First-principles data

With DFT-r2SCAN, we obtain for TiNbCrMn [F-43m] an interband ε2 (3 eV) of 27 and an interband ε2 (5 eV) of 14.
With DFT-r2SCAN, we obtain for Ti₈C₃ON₃ [R3̄m, rhombohedral] an interband ε2 (0.5 eV) of 49, an interband ε2 (0.75 eV) of 44, an interband ε2 (1 eV) of 31, an interband ε2 (1.25 eV) of 25, an interband ε2 (1.5 eV) of 22 and an interband ε2 (2 eV) of 13.
With DFT-r2SCAN, we obtain for MgIr₃In₂ [P4/mmm, tetragonal] an interband ε2 (3 eV) of 12 and an interband ε2 (5 eV) of 6.2.
Calculations on NbCo₂Cu [P4/mmm, tetragonal] with DFT-r2SCAN yield an interband ε2 (0.5 eV) of 36, an interband ε2 (0.75 eV) of 33, an interband ε2 (1 eV) of 38, an interband ε2 (1.25 eV) of 45, an interband ε2 (1.5 eV) of 49 and an interband ε2 (2 eV) of 50.
Calculations on BiNbSe [C2/m, monoclinic] with DFT-r2SCAN yield an interband ε2 (0.5 eV) of 13, an interband ε2 (0.75 eV) of 20, an interband ε2 (1 eV) of 21, an interband ε2 (1.25 eV) of 16, an interband ε2 (1.5 eV) of 17 and an interband ε2 (2 eV) of 16.
Calculations on NiRh4Cu [P4/mmm] with DFT-r2SCAN yield an interband ε2 (3 eV) of 15 and an interband ε2 (5 eV) of 4.9.
With DFT-r2SCAN, we obtain for Rh₃Zn [Cmmm, orthorhombic] an interband ε2 (3 eV) of 12 and an interband ε2 (5 eV) of 6.0.
With DFT-r2SCAN, we obtain for Mg₄NiZn₃ [P4/mmm, tetragonal] an interband ε2 (3 eV) of 8.2 and an interband ε2 (5 eV) of 2.2.
Calculations on LuHCl [R3̄m, rhombohedral] with r2SCAN+rVV10 yield an interband ε2 (3 eV) of 6.7 and an interband ε2 (5 eV) of 0.66.
With DFT-r2SCAN, we obtain for Cu₂Zn₂Ga [C2/m, monoclinic] an interband ε2 (3 eV) of 8.9 and an interband ε2 (5 eV) of 6.9.
With DFT-r2SCAN, we obtain for BaRhGa₂ [Cmcm, orthorhombic] an interband ε2 (3 eV) of 8.1 and an interband ε2 (5 eV) of 5.2.
With DFT-r2SCAN, we obtain for W₂Rh [I4/mmm, tetragonal] an interband ε2 (3 eV) of 23 and an interband ε2 (5 eV) of 17.
Calculations on Y₂NiZn₂ [C2/m, monoclinic] with DFT-r2SCAN yield an interband ε2 (3 eV) of 9.3 and an interband ε2 (5 eV) of 5.4.
Calculations on MgZrRhPd [F4̄3m, cubic] with DFT-r2SCAN yield an interband ε2 (0.5 eV) of 113, an interband ε2 (0.75 eV) of 51, an interband ε2 (1 eV) of 14, an interband ε2 (1.25 eV) of 9.3, an interband ε2 (1.5 eV) of 12 and an interband ε2 (2 eV) of 10.
With DFT-r2SCAN, we obtain for Sr₂IrPt₃Ga₄ [P4̄m2, tetragonal] an interband ε2 (0.5 eV) of 63, an interband ε2 (0.75 eV) of 69, an interband ε2 (1 eV) of 39, an interband ε2 (1.25 eV) of 30, an interband ε2 (1.5 eV) of 25 and an interband ε2 (2 eV) of 19.
Calculations on Ca₂Ag₂Sn [P4/mbm, tetragonal] with DFT-r2SCAN yield an interband ε2 (0.5 eV) of 53, an interband ε2 (0.75 eV) of 61, an interband ε2 (1 eV) of 31, an interband ε2 (1.25 eV) of 16, an interband ε2 (1.5 eV) of 18 and an interband ε2 (2 eV) of 14.